Simulation summary

| Crystal | Space group | Method | Result |
|---|---|---|---|
| BaRu4Sb12 | Im-3 | r2SCAN | plasma frequency 1.62 eV; rms Fermi velocity 2.84 ×10⁵ m/s; resistivity times mean free path 59.1 ×10⁻¹⁶ Ω m² |
| ZrAgZn | P63/mmc | r2SCAN | plasma frequency 4.64 eV; rms Fermi velocity 5.62 ×10⁵ m/s; resistivity times mean free path 13.5 ×10⁻¹⁶ Ω m²; lowest plasma frequency 2.63 eV; highest plasma frequency 7.12 eV; resistivity times mean free path along best axis 6.05 ×10⁻¹⁶ Ω m² |
| V2WP3 | Pmc21 | r2SCAN | plasma frequency 2.03 eV; rms Fermi velocity 2.25 ×10⁵ m/s; resistivity times mean free path 29.2 ×10⁻¹⁶ Ω m²; lowest plasma frequency 1.49 eV; highest plasma frequency 2.29 eV; resistivity times mean free path along best axis 22.5 ×10⁻¹⁶ Ω m² |
| Ti4W2Al3C3 | C2/c | r2SCAN | plasma frequency 2.89 eV; rms Fermi velocity 3.67 ×10⁵ m/s; resistivity times mean free path 23.3 ×10⁻¹⁶ Ω m²; lowest plasma frequency 1.65 eV; highest plasma frequency 3.47 eV; resistivity times mean free path along best axis 16.8 ×10⁻¹⁶ Ω m² |
| UPu2S6 | Immm | r2SCAN | plasma frequency 0.83 eV; rms Fermi velocity 1.32 ×10⁵ m/s; resistivity times mean free path 113 ×10⁻¹⁶ Ω m²; lowest plasma frequency 0.80 eV; highest plasma frequency 0.89 eV; resistivity times mean free path along best axis 98.7 ×10⁻¹⁶ Ω m² |
| Ni2PdZn3 | P4/mmm | r2SCAN | plasma frequency 6.38 eV; rms Fermi velocity 7.92 ×10⁵ m/s; resistivity times mean free path 10.5 ×10⁻¹⁶ Ω m²; lowest plasma frequency 5.71 eV; highest plasma frequency 7.55 eV; resistivity times mean free path along best axis 7.99 ×10⁻¹⁶ Ω m² |
| YCuIn2 | I4/mmm | r2SCAN | plasma frequency 4.81 eV; rms Fermi velocity 8.52 ×10⁵ m/s; resistivity times mean free path 18.6 ×10⁻¹⁶ Ω m²; lowest plasma frequency 3.42 eV; highest plasma frequency 5.37 eV; resistivity times mean free path along best axis 15.3 ×10⁻¹⁶ Ω m² |
| SrNiIrZn | R3m | r2SCAN | plasma frequency 3.66 eV; rms Fermi velocity 4.44 ×10⁵ m/s; resistivity times mean free path 17.3 ×10⁻¹⁶ Ω m²; lowest plasma frequency 2.24 eV; highest plasma frequency 4.19 eV; resistivity times mean free path along best axis 12.8 ×10⁻¹⁶ Ω m² |
| RhV2Te6 | C2/m | r²SCAN+rVV10 | plasma frequency 1.88 eV; rms Fermi velocity 3.96 ×10⁵ m/s; resistivity times mean free path 60.0 ×10⁻¹⁶ Ω m²; lowest plasma frequency 0.89 eV; highest plasma frequency 2.66 eV; resistivity times mean free path along best axis 33.0 ×10⁻¹⁶ Ω m² |
| LaFe4Ga8 | I4/mmm | r2SCAN | plasma frequency 2.68 eV; rms Fermi velocity 3.31 ×10⁵ m/s; resistivity times mean free path 24.4 ×10⁻¹⁶ Ω m²; lowest plasma frequency 2.63 eV; highest plasma frequency 2.76 eV; resistivity times mean free path along best axis 22.6 ×10⁻¹⁶ Ω m² |
| Fe4Te3Se | Imm2 | r²SCAN+rVV10 | plasma frequency 0.46 eV; rms Fermi velocity 1.50 ×10⁵ m/s; resistivity times mean free path 365 ×10⁻¹⁶ Ω m²; lowest plasma frequency 0.24 eV; highest plasma frequency 0.54 eV; resistivity times mean free path along best axis 267 ×10⁻¹⁶ Ω m² |
| LaRuGa6 | P4/mmm | r2SCAN | plasma frequency 4.89 eV; rms Fermi velocity 6.50 ×10⁵ m/s; resistivity times mean free path 14.2 ×10⁻¹⁶ Ω m²; lowest plasma frequency 4.32 eV; highest plasma frequency 5.15 eV; resistivity times mean free path along best axis 13.1 ×10⁻¹⁶ Ω m² |